{"compound": "Ba2SrZn", "space_group": "#99", "system": "(110) face, 8.5 Å thick layer", "method": "DFT (PBEsol)", "density of states within about 0.2 eV of the Fermi level [states/eV per atom]": 1.325}